monoclinic HfO2(001) slab supported on non-crystalline SiO2, O atom (bonded to 1 Al at 1.81 Å and 2 Hf at 2.16 to 2.33 Å; bonded to the added Al; 1.9 Å into the monoclinic HfO2 from the interface) at an O vacancy with 2 Al in place of 2 Hf beside it (charge 0; 1.3 Å into the monoclinic HfO2 from the interface) in a stack | PBEsol ΔSCF on HSE06 geometries (remark: atoms' shifts narrowly missed their lab check; one small model of the interface) | E_B(O 1s) − mean E_B(O 1s, interior of defect-free monoclinic HfO2): -0.43 eV | initial-state contribution to the O 1s core-level shift relative to the average line inside defect-free monoclinic HfO2: -0.61 eV | final-state term of ΔE_B(O 1s) relative to the mean E_B inside defect-free monoclinic HfO2: 0.18 eV
Cl on O's site in amorphous In-Ga-Zn oxide (In:Ga:Zn = 5:1:3) | HSE06 (remark: a learned potential made the glass; not checked against measurements; the sites that gave a value needn't be typical) | SD over sites of the energy of incorporation from ½Cl2 into an existing oxygen vacancy (charge 0 before, +1 after, Fermi level at the conduction band edge): 0.67 eV | SD over sites of the energy of incorporation from ½Cl2 into an existing oxygen vacancy (charge +2 before, +1 after, Fermi level at the conduction band edge): 1.02 eV
molybdenum (Mo) (space group #229), self-supporting film (orientation (111), thickness 1.18 nm), 13 atomic layers, with 5.8 F atoms/nm² adsorbed in an ordered layer on the top face | r²SCAN | relaxed interlayer spacing d_1,2 (layers numbered from the top): 0.737 angstrom | relaxed interlayer spacing d_2,3 (layers numbered from the top): 0.888 angstrom | relaxed interlayer spacing d_3,4 (layers numbered from the top): 0.867 angstrom
Ir (space group Fm-3m), (430) surface, unreconstructed, vicinal to (110) | GGA-PBEsol (remark: not checked against measurements) | work function Φ: 5.02 eV; vs experimental value: Ir (fcc (A1), Fm-3m): work function = 5.4 eV
amorphous InGaZn4O7 capped with amorphous Al2O3, O atom (bonded to 1 H at 1.00 Å, 1 Al at 1.91 Å and 2 Zn at 2.02 Å; bonded to the added H; 0.5 Å into the amorphous InGaZn4O7 from the interface) at W on Zn's site with added H (charge +5; 1.9 Å into the amorphous InGaZn4O7 from the interface) in a stack | PBEsol ΔSCF on HSE06 geometries (remark: atoms' shifts narrowly missed their lab check; one small model of the interface; includes a wider rearrangement of the stack; an unsure alignment) | O 1s core-level shift with respect to the mean binding energy in the interior of a-InGaZn4O7 without the defect: 2.06 eV | oxygen 1s chemical shift excluding final-state screening, referred to the average photoemission line inside the amorphous InGaZn4O7 film without the defect: 1.06 eV | final-state relaxation component of the oxygen 1s photoemission shift from the average line inside the amorphous InGaZn4O7 before the defect is introduced: 1.00 eV
bare TiN(100), band of the antisymmetric Si-C stretch of CH3 bonded to Si (mixed with the rock of CH3 bonded to Si; N-Si stretch of Si bonded to three C and N; the higher in wavenumber of 2 such; one mode per cell) at the reacting site after the step SiMe3Cl → SiMe3* + Cl*, 1.2 nm² cell | rev-vdW-DF2 (remark: not checked against measurements; the product may have lower forms) | IR band intensity per simulation cell (electric field along the surface normal): 22 km/mol
hafnium oxide (HfO2) (space group #29), F_O-H_i, charge -1, spin 1/2, on the O site with 3 Hf at a mean 2.10 Å, about C1 symmetry, nucleus: O with 3 Hf at 2.07 to 2.15 Å, 2.07 Å from the atom with the most spin | HSE06 (remark: this charge is never the stable one; the electron may be partly the host's own) | p contribution to the site's PAW-sphere spin magnetisation: 0.021 electrons
zircon-type ZrSiO4, Sb_Si | r2SCAN with HSE06 band edges (remark: a further charge may be stable; this method missed its lab check) | highest stable defect charge state: 1 e | lowest value of q among the stable charge states: -1 e
added Co atom in a-Ta2O5, mean over cells' lowest sites | HSE06 on r2SCAN geometries (remark: not checked against measurements; a learned potential made the glass) | (3+/2+) thermodynamic transition level above the valence band edge: 1.20 eV | (2+/+) thermodynamic transition level above the valence band edge: 4.07 eV
oxidation of the Si–H bond of SiH3-H in aqueous H2O2/NH3 solution, 3 further explicit waters, etchant at 1 mol/L, its parts already together, multistep oxidation | B3LYP-D4/C-PCM (remark: this method missed its lab check) | Gibbs free energy increase at 25 °C between the two points that define the ωB97M-V barrier: 107.1 kJ mol⁻¹
hydroxylated α-Al2O3(0001), with 15.3 bridging OH per nm², C atom (in a molecule with no bond to the surface; bonded to 2 H and 2 C; one of 2 alike) of intact adsorbed trimethyl(pyrrolidino)silane, coverage 0.73 per nm² | PBEsol ΔSCF on r2SCAN+rVV10 geometries (remark: not checked against measurements) | core-level C 1s binding-energy shift (relative to C bonded to 2 H and 2 C in gaseous SiMe3(NC4H8)): -0.95 eV
amorphous Si3N4 with 4.3 NH2/nm² and 4.3 NH/nm², gain peak (mostly the rock of CH3 bonded to N) in the infrared difference spectrum (after less before, reacting groups only, field normal to the surface, 20 cm-1 line width) of the step N-H* + Hf(NMe2)4 → N-Hf(NMe2)3* + HNMe2, 1.2 nm² cell | r2SCAN+rVV10 (remark: such values missed their lab check in r2SCAN+rVV10; one small patch, and a learned potential made the glass; the product may have lower forms) | harmonic vibrational frequency: 1269 cm^-1